r²SCAN+rVV10 gives Ba₂MnHfTe₅ (Cmc2₁, #36) a total magnetic moment per atom of 0.00 Bohr magnetons per atom.
r²SCAN+rVV10 predicts that Sr3InN (C2/m) has a formation energy of -0.57 eV atom⁻¹.